DFT results

Crystal, System, Theory, Remark, Intrinsic coercive field from the path's steepest slope (forward) [MV/cm], Intrinsic coercive field from the path's steepest slope (backward) [MV/cm]
Sc-doped polar orthorhombic Hf₀.₅Zr₀.₅O₂ (Pca2₁) with Sc on 6.25% of cation sites and charge-compensating vacancies on 1.56% of O sites, "stress-free, one quasi-random Hf15Zr15Sc2O63 cell, uniform polarization reversal with the polar and spacer layers swapping roles", GGA-PBEsol, the same calculation in r2SCAN+rVV10 missed its lab check; another path to the same state is lower; real films switch at far lower fields, 16.9, 14.5
"Pca21-phase HfO₂ containing Ce on 12.5% of the cation sites, the dopants grouped on adjacent sites", "stress-free, Hf28Ce4O64 cell, uniform polarization reversal with oxygen crossing the cation planes, through Pbcm", r²SCAN, the same calculation in r2SCAN+rVV10 missed its lab check; real films switch at far lower fields, 18.3, 18.3
wurtzite Al₀.₆₇Sc₀.₃₃N with Mg on 8.33% of the cation sites and O on 8.33% of the anion sites, "stress-free, one quasi-random Al28Sc16Mg4N44O4 cell, uniform polarization reversal through the layered hexagonal structure", r²SCAN, the same calculation in r2SCAN+rVV10 missed its lab check; real films switch at far lower fields, 11.2, 11.7
polar orthorhombic (Pca21) ZrO2 with C on 3.12% of the cation sites, "stress-free, one quasi-random Zr31CO64 cell, uniform polarization reversal with the polar and spacer layers swapping roles", DFT-LDA, the same calculation in r2SCAN+rVV10 missed its lab check; real films switch at far lower fields, 10.5, 4.5
Mg-doped polar orthorhombic HfO₂ (Pca2₁) with Mg on 3.12% of cation sites and charge-compensating vacancies on 1.56% of O sites, "stress-free, one quasi-random Hf31MgO63 cell, uniform polarization reversal with oxygen crossing the cation planes, through Pbcm", r²SCAN, the same calculation in r2SCAN+rVV10 missed its lab check; real films switch at far lower fields, 18.0, 18.0
"Y,Sc-codoped polar orthorhombic (Pca2_1) ZrO₂ with Y on 3.12% and Sc on 3.12% of the cation sites and compensating vacancies on 1.56% of the O sites", "stress-free, one quasi-random Zr30YScO63 cell, uniform polarization reversal with the polar and spacer layers swapping roles", GGA-PBEsol, the same calculation in r2SCAN+rVV10 missed its lab check; real films switch at far lower fields, 8.4, 6.1
wurtzite Zn0.67Mg0.33O with Ti on 2.08% of the cation sites and compensating vacancies on 2.08% of the cation sites, "stress-free, one quasi-random Zn30Mg16TiO48 cell, uniform polarization reversal through the layered hexagonal structure", GGA-PBEsol, the same calculation in r2SCAN+rVV10 missed its lab check; real films switch at far lower fields, 9.8, 5.7
"Ga,Sc-codoped polar orthorhombic (Pca2_1) ZrO₂ with Ga on 3.12% and Sc on 3.12% of the cation sites and compensating vacancies on 1.56% of the O sites", "stress-free, one quasi-random Zr30GaScO63 cell, uniform polarization reversal with oxygen crossing the cation planes, through Pbcm", r²SCAN, the same calculation in r2SCAN+rVV10 missed its lab check; real films switch at far lower fields, 13.9, 13.7
"Ga,Sc-codoped polar orthorhombic (Pca2_1) Hf₀.₅Zr₀.₅O₂ with Ga on 6.25% and Sc on 6.25% of the cation sites and compensating vacancies on 3.12% of the O sites", "stress-free, one quasi-random Hf14Zr14Ga2Sc2O62 cell, uniform polarization reversal with the polar and spacer layers swapping roles", DFT-LDA, the same calculation in r2SCAN+rVV10 missed its lab check; a more distorted form of the stress-free polar phase is lower; real films switch at far lower fields, 7.3, 6.8
"AlN (wurtzite), Zn content 12.5% and Zr content 12.5% of cation sites", "stress-free, one quasi-random Al36Zn6Zr6N48 cell, uniform polarization reversal through the layered hexagonal structure", r2SCAN+rVV10, this method missed its lab check; real films switch at far lower fields, 21.7, 22.0
Sr-doped polar orthorhombic ZrO₂ (Pca2₁) with Sr on 3.12% of cation sites and charge-compensating vacancies on 1.56% of O sites, "(111) film at +2% biaxial strain, one quasi-random Zr31SrO63 cell, uniform polarization reversal with the polar and spacer layers swapping roles", r2SCAN+rVV10, this method missed its lab check; real films switch at far lower fields, 5.8, 6.0
Y-doped polar orthorhombic Hf₀.₅Zr₀.₅O₂ (Pca2₁) with Y on 6.25% of cation sites and charge-compensating vacancies on 1.56% of O sites, "(111) film at -2% biaxial strain, one quasi-random Hf15Zr15Y2O63 cell, uniform polarization reversal with oxygen crossing the cation planes, through Pbcm", r²SCAN, the same calculation in r2SCAN+rVV10 missed its lab check; real films switch at far lower fields, 16.5, 15.6
polar orthorhombic (Pca21) ZrO2 with Y on 6.25% of the cation sites and compensating vacancies on 1.56% of the O sites, "(111) film at -2% biaxial strain, one quasi-random Zr30Y2O63 cell, uniform polarization reversal through the tetragonal structure", GGA-PBEsol, the same calculation in r2SCAN+rVV10 missed its lab check; real films switch at far lower fields, 7.7, 5.8
Y-doped wurtzite Al₀.₇₅Sc₀.₂₅N with Y on 8.33% of cation sites, "(0001) film at 0% biaxial strain, one quasi-random Al32Sc12Y4N48 cell, uniform polarization reversal through the layered hexagonal structure", r²SCAN, the same calculation in r2SCAN+rVV10 missed its lab check; real films switch at far lower fields, 25.8, 24.4
"AlN (wurtzite), Mg content 16.7% and Ta content 8.33% of cation sites", "(0001) film at +3% biaxial strain, one quasi-random Al36Mg8Ta4N48 cell, uniform polarization reversal through the layered hexagonal structure", GGA-PBEsol, the same calculation in r2SCAN+rVV10 missed its lab check; real films switch at far lower fields, 12.1, 10.7
Mg-doped polar orthorhombic Hf₀.₅Zr₀.₅O₂ (Pca2₁) with Mg on 3.12% of cation sites and charge-compensating vacancies on 1.56% of O sites, "(111) film at -2% biaxial strain, one quasi-random Zr16Hf15MgO63 cell, uniform polarization reversal with oxygen crossing the cation planes, through Pbcm", r²SCAN, the same calculation in r2SCAN+rVV10 missed its lab check; real films switch at far lower fields, 15.5, 16.1
polar orthorhombic (Pca21) Hf0.5Zr0.5O2 with uncompensated vacancies on 1.56% of the O sites, "stress-free, one quasi-random Hf16Zr16O63 cell, uniform polarization reversal through the tetragonal structure", GGA-PBEsol, the same calculation in r2SCAN+rVV10 missed its lab check; real films switch at far lower fields, 14.7, 13.8
wurtzite Ga0.75Sc0.25N with Al on 33.3% of the cation sites, "stress-free, one quasi-random Ga20Al16Sc12N48 cell, uniform polarization reversal through the layered hexagonal structure", DFT-LDA, the same calculation in r2SCAN+rVV10 missed its lab check; real films switch at far lower fields, 20.5, 20.1
polar orthorhombic (Pca21) Hf0.5Zr0.5O2 with Si on 6.25% of the cation sites, "(111) film at -1% biaxial strain, one quasi-random Hf15Zr15Si2O64 cell, uniform polarization reversal through the tetragonal structure", GGA-PBEsol, the same calculation in r2SCAN+rVV10 missed its lab check; the tetragonal structure is distorted; real films switch at far lower fields, 10.4, 8.5
HfO₂ in the polar orthorhombic Pca2_1 structure with Mo replacing 6.25% of the cations and 3.12% of the cation sites left empty for charge compensation, "stress-free, one quasi-random Hf29Mo2O64 cell, uniform polarization reversal through the tetragonal structure", GGA-PBEsol, the same calculation in r2SCAN+rVV10 missed its lab check; the tetragonal structure is distorted; real films switch at far lower fields, 18.6, 11.5
Mg-doped wurtzite ZnO with Mg on 33.3% of cation sites, "(0001) film at -1% biaxial strain, one quasi-random Zn32Mg16O48 cell, uniform polarization reversal through the layered hexagonal structure", DFT-LDA, the same calculation in r2SCAN+rVV10 missed its lab check; real films switch at far lower fields, 30.2, 30.4
polar orthorhombic (Pca21) HfO2 with Ti on 6.25% of the cation sites, "(001) film at -1% biaxial strain, one quasi-random Hf30Ti2O64 cell, uniform polarization reversal with oxygen crossing the cation planes, through Pbcm", GGA-PBEsol, the same calculation in r2SCAN+rVV10 missed its lab check; real films switch at far lower fields, 18.5, 18.5
"polar orthorhombic (Pca21) ZrO2 with Gd on 6.25% of the cation sites, Si on 3.12% of the cation sites and compensating vacancies on 1.56% of the O sites", "stress-free, one quasi-random Zr29Gd2SiO63 cell, uniform polarization reversal through the tetragonal structure", r²SCAN, the same calculation in r2SCAN+rVV10 missed its lab check; real films switch at far lower fields, 8.1, 4.7
polar orthorhombic (Pca21) HfO2 with Ca on 3.12% of the cation sites and compensating vacancies on 1.56% of the O sites, "(001) film at -3% biaxial strain, one quasi-random Hf31CaO63 cell, uniform polarization reversal with the polar and spacer layers swapping roles", r2SCAN+rVV10, this method missed its lab check; real films switch at far lower fields, 15.9, 15.4
"layered Y-doped Pca2₁ HfO₂, Y on 6.25% of cation sites filling adjacent cation planes ⊥ b in turn, with compensating vacancies on 1.56% of O sites", "stress-free, Hf30Y2O63 cell, uniform polarization reversal with the polar and spacer layers swapping roles", GGA-PBEsol, the same calculation in r2SCAN+rVV10 missed its lab check; another path to the same state is lower; real films switch at far lower fields, 17.4, 16.5
Sc-doped wurtzite GaN with Sc on 16.7% of cation sites, "(0001) film at +3% biaxial strain, one quasi-random Ga40Sc8N48 cell, uniform polarization reversal through the layered hexagonal structure", GGA-PBEsol, the same calculation in r2SCAN+rVV10 missed its lab check; real films switch at far lower fields, 23.4, 23.4
polar orthorhombic (Pca21) Hf₀.₅Zr₀.₅O₂ with Ge on 6.25% of the cation sites, "(001) film at -1% biaxial strain, one quasi-random Hf15Zr15Ge2O64 cell, uniform polarization reversal with the polar and spacer layers swapping roles", DFT-LDA, the same calculation in r2SCAN+rVV10 missed its lab check; real films switch at far lower fields, 10.2, 9.8
Y-doped polar orthorhombic Hf₀.₅Zr₀.₅O₂ (Pca2₁) with Y on 12.5% of cation sites and charge-compensating vacancies on 3.12% of O sites, "stress-free, one quasi-random Hf14Zr14Y4O62 cell, uniform polarization reversal with oxygen crossing the cation planes, through Pbcm", r2SCAN+rVV10, this method missed its lab check; real films switch at far lower fields, 21.2, 29.3
polar orthorhombic (Pca21) ZrO2 with Al on 6.25% of the cation sites and compensating vacancies on 1.56% of the O sites, "(001) film at -3% biaxial strain, one quasi-random Zr30Al2O63 cell, uniform polarization reversal through the tetragonal structure", r²SCAN, the same calculation in r2SCAN+rVV10 missed its lab check; real films switch at far lower fields, 8.8, 7.1
"GaN (wurtzite), Zn content 12.5% and Si content 12.5% of cation sites", "stress-free, one quasi-random Ga36Zn6Si6N48 cell, uniform polarization reversal through the layered hexagonal structure", r²SCAN, the same calculation in r2SCAN+rVV10 missed its lab check; real films switch at far lower fields, 42.3, 42.0
Sc-doped wurtzite GaN with Sc on 25% of cation sites, "(0001) film at +1% biaxial strain, one quasi-random Ga36Sc12N48 cell, uniform polarization reversal through the layered hexagonal structure", r2SCAN+rVV10, this method missed its lab check; real films switch at far lower fields, 26.6, 26.8
"polar orthorhombic (Pca21) ZrO2 with Ge on 6.25% of the cation sites, with the dopants filling adjacent cation planes in turn, normal to the polar phase's b axis", "stress-free, Zr30Ge2O64 cell, uniform polarization reversal with the polar and spacer layers swapping roles", r²SCAN, the same calculation in r2SCAN+rVV10 missed its lab check; real films switch at far lower fields, 7.4, 7.4